uncovered (111) face of copper, Br atom (in Br3Si; bonded to Si, and to Cu of the surface; one of 2 alike) of reacted SiBr4 (split into Br3Si (on Cu) and Br (on Cu)), surface coverage 1.14 nm⁻² by r2SCAN+rVV10 (remark: other products may be lower) => length of the Br–Si bond 2.32 Å, r(Br_ads–Cu_surf) 2.86 Å, height along the surface normal, measured from the adsorbate-free slab's topmost heavy atom 2.8 Å
bare (010) surface of NiSi (space group Pnma, b < a and b < c), Br atom (bonded to Si, and to Ni of the surface) of intact adsorbed SiBr4, surface coverage 0.89 nm⁻² by r2SCAN+rVV10 (remark: the thin slab distorts; the surface is metastable, as it has a lower form; at best metastable, as a reacted form is lower) => length of the Br–Si bond 2.24 Å, r(Br_ads–Ni_surf) 2.57 Å, height along the surface normal, measured from the adsorbate-free slab's topmost heavy atom 2.6 Å
Si-terminated bare CoSi₂(111) surface (outermost trilayer Si-Co-Si), Br atom (bonded to Si and Co of the surface; one of 2 alike) of reacted Br2 (split into 2 × Br (on Co and Si)), surface coverage 0.91 nm⁻² by r2SCAN+rVV10 (remark: other products may be lower) => r(Br_ads–Si_surf) 2.36 Å, r(Br_ads–Co_surf) 2.52 Å, height along the surface normal, measured from the adsorbate-free slab's topmost heavy atom 1.8 Å